{"formula": "L21 Co2FeAl(100)/tetragonal Zn3P2(001)", "xc": "r2SCAN+rVV10", "remark": "this method failed a lab check: work of separation", "work of separation [J m⁻²]": 2.98}
{"formula": "bcc Cr(111)/rhombohedral RbHoO2(0001)", "xc": "r2SCAN+rVV10", "remark": "this method failed a lab check: work of separation", "work of separation [J m⁻²]": 0.32}
{"formula": "cubic Li2Te(111)/orthorhombic La3TaO7(110)", "xc": "r2SCAN+rVV10", "work of separation [J m⁻²]": 1.24, "shortest film–substrate distance [Å]": 1.86, "interface dipole barrier [eV]": 1.40}
{"formula": "Heusler Co2MnGe(110)/orthorhombic HfGeTe4(010)", "xc": "r2SCAN+rVV10", "remark": "this method failed a lab check: work of separation", "work of separation [J m⁻²]": 0.99}
{"formula": "P21/c ZnAs2(100) on Fm-3m LiBr(100)", "xc": "r2SCAN+rVV10", "work of separation [J m⁻²]": 0.29, "shortest film–substrate distance [Å]": 2.78, "interface dipole barrier [eV]": -0.10}
{"formula": "hexagonal CdS(10-10)/cubic NaF(100)", "xc": "r2SCAN+rVV10", "work of separation [J m⁻²]": 0.32, "shortest film–substrate distance [Å]": 2.40, "interface dipole barrier [eV]": 1.82}
{"formula": "R-3c InF3(0001) on Pnma YAlO3(110)", "xc": "r2SCAN+rVV10", "work of separation [J m⁻²]": 1.85, "shortest film–substrate distance [Å]": 1.82, "interface dipole barrier [eV]": 0.60}
{"formula": "anti-Ruddlesden-Popper Ca4P2O(101)/rhombohedral Te4O9(0001)", "xc": "r2SCAN+rVV10", "work of separation [J m⁻²]": 1.59, "shortest film–substrate distance [Å]": 2.16, "interface dipole barrier [eV]": -1.76}
{"formula": "cubic Fe(100)/orthorhombic AuSn4(010)", "xc": "r2SCAN+rVV10", "work of separation [J m⁻²]": 2.49, "shortest film–substrate distance [Å]": 2.72, "ΔΦ (film relative to the substrate) [eV]": -0.56}
{"formula": "I-42d ZnSnSb2(110) on P-4m2 InGaSb2(112) [zincblende (110)], fit 2", "xc": "r2SCAN+rVV10", "work of separation [J m⁻²]": 1.25, "shortest cross-interface distance d_min [Å]": 2.62, "interface dipole potential step [eV]": 0.09}
{"formula": "D03 LaMg3(100)/hexagonal Tb(10-10)", "xc": "r2SCAN+rVV10", "work of separation [J m⁻²]": 1.83, "shortest film–substrate distance [Å]": 3.18, "ΔΦ (film relative to the substrate) [eV]": -0.06}
{"formula": "Fm-3m Rh(111) on P63/mmc WS2(0001)", "xc": "r2SCAN+rVV10", "remark": "this method failed a lab check: work of separation", "work of separation [J m⁻²]": 1.41}
{"formula": "cubic PtSn2(111)/tetragonal MgSiAs2(100)", "xc": "r2SCAN+rVV10", "remark": "this method failed a lab check: work of separation", "work of separation [J m⁻²]": 1.15}
{"formula": "tetragonal Pt3Ge(112)/D022 NbGa3(001)", "xc": "r2SCAN+rVV10", "work of separation [J m⁻²]": 3.40, "shortest film–substrate distance [Å]": 2.40, "ΔΦ (film relative to the substrate) [eV]": 0.62}
{"formula": "CuAu(101) on V2C(110) (ζ-Fe2N structure)", "xc": "r2SCAN+rVV10", "work of separation [J m⁻²]": 3.42, "W_adh (upper limit 2 × metal surface energy) [J m⁻²]": 2.81, "θ_c [degrees]": 0, "interface distance d_int [Å]": 1.57}
{"formula": "tetragonal ZrO2(001)/monoclinic Sb2AsS2(20-1)", "xc": "r2SCAN+rVV10", "work of separation [J m⁻²]": 0.39, "shortest film–substrate distance [Å]": 2.74, "interface dipole barrier [eV]": 0.03}
{"formula": "tetragonal Fe2B(001)/fcc Pb(100)", "xc": "r2SCAN+rVV10", "work of separation [J m⁻²]": 1.84, "shortest film–substrate distance [Å]": 2.77, "ΔΦ (film relative to the substrate) [eV]": 1.52}
{"formula": "hexagonal Be(0001)/orthorhombic SrGa2Te4(010)", "xc": "r2SCAN+rVV10", "remark": "this method failed a lab check: work of separation", "work of separation [J m⁻²]": 0.43}
{"formula": "orthorhombic Si2N2O(110)/hexagonal AlN(11-20)", "xc": "r2SCAN+rVV10", "work of separation [J m⁻²]": 3.41, "shortest film–substrate distance [Å]": 1.72, "interface dipole barrier [eV]": 0.29}
{"formula": "trigonal La2O3(01-11)/rhombohedral ZnSnF6(01-12)", "xc": "r2SCAN+rVV10", "work of separation [J m⁻²]": 1.15, "shortest film–substrate distance [Å]": 1.91, "interface dipole barrier [eV]": -2.26}
{"formula": "hexagonal C(0001)/tetragonal Ba2OTe(001)", "xc": "r2SCAN+rVV10", "remark": "this method failed a lab check: work of separation", "work of separation [J m⁻²]": 0.31}
{"formula": "Pt(111)/zinc blende-structured BN(110) stack", "xc": "r2SCAN+rVV10", "remark": "this method failed its lab check", "work of separation [J m⁻²]": 1.72, "W_adh (upper limit 2 × metal surface energy) [J m⁻²]": 1.72, "θ_c [degrees]": 100}
{"formula": "Fm-3m Al(111) on P3221 SiO2(01-11)", "xc": "r2SCAN+rVV10", "remark": "this method failed a lab check: work of separation", "work of separation [J m⁻²]": 1.04}
{"formula": "orthorhombic Co2Si(001)/cubic BaO(100)", "xc": "r2SCAN+rVV10", "remark": "this method failed a lab check: work of separation", "work of separation [J m⁻²]": 0.93}
{"formula": "Na(110)/PtSi(111) stack", "xc": "r2SCAN+rVV10", "work of separation [J m⁻²]": 1.67, "W_adh (upper limit 2 × metal surface energy) [J m⁻²]": 0.53, "θ_c [degrees]": 0, "interface distance d_int [Å]": 1.82}
{"formula": "P42/nmc HfO2(001) on Fm-3m KH(100)", "xc": "r2SCAN+rVV10", "work of separation [J m⁻²]": 0.81, "shortest film–substrate distance [Å]": 2.07, "interface dipole barrier [eV]": 3.40}
{"formula": "tetragonal SnO(001)/monoclinic TiS3(001)", "xc": "r2SCAN+rVV10", "work of separation [J m⁻²]": 0.28, "shortest film–substrate distance [Å]": 3.71, "interface dipole barrier [eV]": -0.96}
{"formula": "orthorhombic Si2CN4(100)/trigonal Li2ZrF6(10-10)", "xc": "r2SCAN+rVV10", "work of separation [J m⁻²]": 0.86, "shortest film–substrate distance [Å]": 1.72, "interface dipole barrier [eV]": 1.58}
{"formula": "cubic FeCo(110)/tetragonal AlInAs2(100) [zincblende (110)]", "xc": "r2SCAN+rVV10", "remark": "this method failed a lab check: work of separation", "work of separation [J m⁻²]": 2.49}
{"formula": "TiO2(100) (P42/mnm)/half-Heusler ZrCoBi(110)", "xc": "r2SCAN+rVV10", "work of separation [J m⁻²]": 1.62, "shortest film–substrate distance [Å]": 1.90, "interface dipole barrier [eV]": 1.25}
{"formula": "hexagonal AlB2(10-11)/L12 CuAu3(100)", "xc": "r2SCAN+rVV10", "work of separation [J m⁻²]": 2.73, "shortest film–substrate distance [Å]": 2.11, "ΔΦ (film relative to the substrate) [eV]": -0.48}
{"formula": "rock-salt KI(110)/tetragonal BaHfN2(001)", "xc": "r2SCAN+rVV10", "work of separation [J m⁻²]": 0.30, "shortest film–substrate distance [Å]": 3.25, "interface dipole barrier [eV]": 0.34}